Calculated properties

Compound & Symmetry & System & Method & Remark & Shortest P–P bond length at peak stress among bonds present in the unstrained crystal [Å] & max. P-P interatomic distance at max. stress (zero-strain neighbor list) [Å] \\
\hline
orthorhombic P & Cmce & A17 structure with a shortest and b longest, pulled along [010], remaining stresses zero & r2SCAN+rVV10 & past the first instability in r2SCAN+rVV10 & 2.21 & 2.26 \\